{"compound": "CdSn2As2", "space_group": "R-3m", "system": "under +1.5% shear between [11-20] and [1-100]", "method": "LDA", "remark": "without LO-TO splitting", "top zone-centre optical mode [cm^-1]": 180}
{"compound": "LaYTl2S4", "space_group": "P2/m", "method": "MACE-MPA-0 (machine-learned potential)", "formation energy [eV atom⁻¹]": -1.5}
{"compound": "Zr2HgN", "space_group": "Cmcm", "system": "on the lattice of Zr2ZnN", "method": "r2SCAN", "remark": "without LO-TO splitting", "top zone-centre optical mode [cm^-1]": 565}
{"compound": "beta-ZrSi", "space_group": "Cmcm", "system": "+2.4% [010] uniaxial strain, lateral dimensions fixed", "method": "PBEsol", "minimum optical phonon frequency ω_min at the Γ point (imaginary modes negative) [cm^-1]": 155.2}
{"compound": "Ti2TaWN4", "space_group": "I4/mmm", "method": "r2SCAN", "formation energy [eV atom⁻¹]": -1.2}
{"compound": "BaSrMg2", "space_group": "P4/mmm", "method": "LDA", "density of electronic states g(E) within roughly 0.4 eV on either side of the Fermi level [states/eV per atom]": 0.911}
{"compound": "SrCuTeF", "space_group": "P4/nmm", "system": "under uniaxial strain of +2.4% in the [100] direction", "method": "r2SCAN", "volume per atom [Å³ per atom]": 21}
{"compound": "Cd2Zn2S3Se", "space_group": "Pm", "method": "HSE06", "calculated lowest direct band-gap energy E_dir [eV]": 2.381}
{"compound": "ZrV3B8", "space_group": "P6/mmm", "method": "TM", "formation energy [eV atom⁻¹]": -0.9}
{"compound": "Na2LaBiTeS3", "space_group": "Pm", "system": "under uniaxial strain of -0.5% in the [001] direction", "method": "MACE-MPA-0+D3(BJ) (machine-learned potential)", "energy relative to the unstrained structure [meV per atom]": 0.112, "uniaxial normal stress (compression negative) [GPa]": -0.276}
{"compound": "AuRhS2", "space_group": "R-3m", "method": "r2SCAN", "incompressibility [GPa]": 116}
{"compound": "BaCa5HfO8", "space_group": "Immm", "method": "PBEsol", "polycrystalline shear modulus in the Voigt-Reuss-Hill approximation [GPa]": 61.58, "Hill-averaged Young's modulus [GPa]": 153.5, "highest Γ-point phonon frequency of the simulation cell [cm^-1]": 594.9, "mixing enthalpy with respect to Fm-3m Ba6HfO8 and Fm-3m Ca6HfO8 [meV per atom]": 56.26, "polycrystalline Poisson's ratio ν (Hill average)": 0.246, "isotropic aggregate VP [km/s]": 6.253}
{"compound": "β-As2Te3", "system": "+1.6% biaxial strain parallel to (0001), zero out-of-plane strain", "method": "PET-OMAD-S+D3(BJ) (machine-learned potential)", "minimum optical phonon frequency ω_min at the Γ point (imaginary modes negative) [cm^-1]": 59.70}
{"compound": "Ta4Au", "space_group": "I4/m", "method": "HSE06", "minimum optical phonon frequency ω_min at the Γ point (imaginary modes negative) [cm^-1]": 101.4}
{"compound": "Fe5Ga", "space_group": "C2/m", "system": "+2.4% uniaxial strain along [010], other dimensions held", "method": "PBEsol", "minimum optical phonon frequency ω_min at the Γ point (imaginary modes negative) [cm^-1]": 127.9}
{"compound": "211 MAX phase Ta2AlC", "method": "PBEsol", "room-temperature resistivity [μΩ·cm]": 13, "measured": "resistivity = 23 μΩ cm (273 K)"}
{"compound": "SnSi2", "space_group": "I4_1/amd", "system": "+0.8% equibiaxial strain in (110)", "method": "r2SCAN+SOC", "remark": "doubtful: the gap is so narrow that the bands may be crossed or inverted", "calculated bandgap [eV]": 0.1}
{"compound": "Cu2YBiO6", "space_group": "R3", "method": "PBEsol+DMFT", "max. long-lived d moment (PM state) [μ_B]": 0.127, "highest instantaneous on-site magnetic moment of the d electrons [μ_B]": 0.947, "mass enhancement factor": 1.331}
{"compound": "ZnInNO", "space_group": "Pmc2_1", "method": "PBEsol+U+D4", "minimum optical phonon frequency ω_min at the Γ point (imaginary modes negative) [cm^-1]": 75.65}
{"compound": "TiIrZnAl", "space_group": "F-43m", "method": "r2SCAN", "unit-cell edge length a [Å]": 6.120, "density [g/cm3]": 9.635, "mean NN distance [Å]": 2.650, "shortest Al–neighbor distance in the first coordination shell [Å]": 2.650, "longest Al–neighbour distance in the first coordination sphere [Å]": 2.650}
{"compound": "PbRuTeO6", "space_group": "P312", "method": "PBEsol", "minimum optical phonon frequency ω_min at the Γ point (imaginary modes negative) [cm^-1]": 79.77}
{"compound": "InGaAl3Sb5", "space_group": "Imm2", "method": "PBEsol", "hole conductivity effective mass (directional harmonic mean) [m_0]": 0.115, "polycrystalline shear modulus in the Voigt-Reuss-Hill approximation [GPa]": 27.28, "Hill-averaged Young's modulus [GPa]": 69.45, "polycrystalline Poisson's ratio ν (Hill average)": 0.273, "Vickers hardness predicted by an empirical model [GPa]": 4.119}
{"compound": "Rb3CrO3F3", "space_group": "R3", "system": "constrained to the Rb3MoO3F3 lattice", "method": "HISS", "remark": "without LO-TO splitting", "top zone-centre optical mode [cm^-1]": 999}
{"compound": "Ti7Au", "space_group": "P4/mmm", "method": "LAK", "remark": "doubtful: it includes the strain energy of another functional's geometry", "formation energy [eV atom⁻¹]": 0.0}
{"compound": "IrPt2Al2", "space_group": "P-3m1", "system": "10 GPa", "method": "WC", "density of electronic states g(E) within roughly 0.2 eV on either side of the Fermi level [states/eV per atom]": 0.228}
{"compound": "ScTiZr6Cu4", "space_group": "I4mm", "system": "-2.4% equibiaxial strain in (001)", "method": "r2SCAN+SOC", "density of electronic states g(E) within roughly 0.4 eV on either side of the Fermi level [states/eV per atom]": 0.686}
{"compound": "Sr3Ga2As4", "space_group": "C2/c", "method": "PET-MAD-S 1.6 (machine-learned potential)", "formation energy [eV atom⁻¹]": -1.1}
{"compound": "Ge5S2SeTe2", "space_group": "C2/m", "method": "PBEsol", "formation energy [eV atom⁻¹]": -0.2}
{"compound": "cinnabar (HgS)", "space_group": "P3221", "method": "DD-r2SCANH", "calculated lowest direct band-gap energy E_dir [eV]": 2.389, "measured": "band gap = 2.03 eV (α (cinnabar), 298 K, direct)"}
{"compound": "SnPbSi2Te6", "space_group": "P312", "method": "LDA", "volume per atom [Å³ per atom]": 30}
{"compound": "LiRuAs2O6", "space_group": "R3", "method": "PBEsol", "remark": "not the ground state", "volume per atom [Å³ per atom]": 13}
{"compound": "MnGa2Al6", "space_group": "P-62m", "method": "r2SCAN", "volume per atom [Å³ per atom]": 15}